Calculated properties

1. OH on (CH3)3CN-precovered Mo(321) (3.0 (CH3)3CN/nm²), simulation cell of 1.67 nm² in the surface plane: r²SCAN+rVV10//rev-vdW-DF2 (remark: the same calculation in rev-vdW-DF2 missed its lab check on clean surfaces; the layer has a lower arrangement that the search missed; the search may have missed a lower arrangement of the layer; the clean surface's cell may differ in width) change in adsorption energy from the clean surface (positive if weaker) 0.15 eV
2. Ir(CH2CHCH2)3 on NH-precovered Ir(111) (5.6 NH/nm²), simulation cell of 1.61 nm² in the surface plane: rev-vdW-DF2 (remark: this method missed its lab check on clean surfaces; the layer has a lower arrangement that the search missed; the search may have missed a lower arrangement of the layer; it binds differently on the clean surface) change in adsorption energy from the clean surface (positive if weaker) 0.58 eV
3. Ru(chd) adsorbed on Ru(10-15) precovered with 11.8 O per nm², 1.35 nm² cell, chd: 1,3-cyclohexadiene: optB88-vdW//rev-vdW-DF2 (remark: the same calculation in rev-vdW-DF2 missed its lab check on clean surfaces; the layer rearranges into a higher form than its reference, and a lower one may exist; the search may have missed a lower arrangement of the layer; it binds differently on the clean surface) change in adsorption energy from the clean surface (positive if weaker) 1.26 eV
4. SiHCl3 adsorbed at 2.4 (CH3)3CN nm⁻² precoverage on the Si-terminated tetragonal MoSi2(112) surface, simulation cell of 1.65 nm² in the surface plane: RPBE//rev-vdW-DF2 (remark: the same calculation in rev-vdW-DF2 missed its lab check on clean surfaces; the clean surface's cell may differ in width) change in adsorption energy from the clean surface (positive if weaker) -0.03 eV